- pyrite-type osmium ditelluride: r²SCAN+rVV10 mass density 11.19 g/cm³, cohesive energy 4.68 eV atom⁻¹, electronic density of states at the Fermi level N(E_F) 0.019 per eV per atom
- Ta2IrAl3 (space group R-3m, #166): r²SCAN mass density 11.50 g/cm³, formation energy ΔE_cp relative to the most competing phases 23 meV per atom, cohesive energy 6.26 eV atom⁻¹, electronic density of states at the Fermi level N(E_F) 0.56 per eV per atom
- Hf2AlN MAX phase: r²SCAN mass density 10.57 g/cm³, formation energy ΔE_cp relative to the most competing phases 34 meV per atom, cohesive energy 6.45 eV atom⁻¹, electronic density of states at the Fermi level N(E_F) 0.32 per eV per atom
- IrSbP (space group P21): r²SCAN+rVV10 mass density 10.33 g/cm³, cohesive energy 5.17 eV atom⁻¹
- Tl2NbV5O16 (space group P21/m): r²SCAN mass density 4.90 g/cm³, formation energy ΔE_cp relative to the most competing phases 24 meV per atom, cohesive energy 5.69 eV atom⁻¹
- ordered W1.5Mo1.5Ga (space group P4mm, #99): r²SCAN mass density 13.11 g/cm³, formation energy ΔE_cp relative to the most competing phases 99 meV per atom, cohesive energy 5.82 eV atom⁻¹, electronic density of states at the Fermi level N(E_F) 0.65 per eV per atom
- MoZn4In8Sn3Sb15Te (space group Pm): r²SCAN+rVV10 mass density 5.70 g/cm³, formation energy ΔE_cp relative to the most competing phases 89 meV per atom, cohesive energy 2.85 eV atom⁻¹, electronic density of states at the Fermi level N(E_F) 0.08 per eV per atom
- magnesium ferrite (space group R-3m, #166): r²SCAN+U mass density 4.21 g/cm³, formation energy ΔE_cp relative to the most competing phases 115 meV per atom [experiment: MgFe2O4 (cubic, Fd-3m): density 4.52 g/cm³]
- NbPt (space group Pmmn, #59): r²SCAN mass density 14.72 g/cm³, formation energy ΔE_cp relative to the most competing phases 49 meV per atom, cohesive energy 6.72 eV atom⁻¹, electronic density of states at the Fermi level N(E_F) 0.69 per eV per atom
- FeOsSi4 (space group P4/mmm, #123), no spin: r²SCAN mass density 7.34 g/cm³, cohesive energy 5.41 eV atom⁻¹, electronic density of states at the Fermi level N(E_F) 0.233 per eV per atom
- LaMoO5 (space group P-1, #2): r²SCAN+U mass density 5.35 g/cm³, formation energy ΔE_cp relative to the most competing phases 45 meV per atom
- La3CoC4 (space group C2/m, #12): r²SCAN+rVV10 mass density 6.46 g/cm³, formation energy ΔE_cp relative to the most competing phases -18 meV per atom, cohesive energy 6.39 eV atom⁻¹, electronic density of states at the Fermi level N(E_F) 0.18 per eV per atom
- Ta4AlSiB4 (space group P2/c, #13): r²SCAN mass density 11.70 g/cm³, formation energy ΔE_cp relative to the most competing phases 33 meV per atom, cohesive energy 7.13 eV atom⁻¹, electronic density of states at the Fermi level N(E_F) 0.16 per eV per atom
- NbNi2Si2 (space group I4/mmm, #139): r²SCAN mass density 6.94 g/cm³, formation energy ΔE_cp relative to the most competing phases 43 meV per atom, cohesive energy 5.61 eV atom⁻¹, electronic density of states at the Fermi level N(E_F) 0.50 per eV per atom
- Ag2InGaTe2Se2 (space group C2): r²SCAN+rVV10 mass density 5.86 g/cm³, formation energy ΔE_cp relative to the most competing phases 24 meV per atom, cohesive energy 3.20 eV atom⁻¹
- ordered Hg0.5Cd1.5Nb2O7 (space group C2, #5): r²SCAN mass density 6.61 g/cm³, formation energy ΔE_cp relative to the most competing phases 17 meV per atom, cohesive energy 5.42 eV atom⁻¹